r2SCAN predicts that a Ga dangling bond (backed by three N) with added SH near the interface of SiO2 on the polar faces of Al0.25Ga0.75N (0.6 Å into the Al0.25Ga0.75N from interface 1, the metal face, (0001), of Al0.25Ga0.75N against SiO2) (remark: one site in one model; shallow levels aren't counted; a lower structure may be missing; the passivant also bonds to other atoms; the passivant doesn't stay bonded at the defect; the defect moves or rebonds away from this site; a nearby site is lower; a lower state of another sort isn't counted; its depth differs with its charge) has a stable charge state q at EF = EV (Al0.25Ga0.75N) of 2 e and an equilibrium charge state with EF at the conduction band edge of Al0.25Ga0.75N of 0.00 e.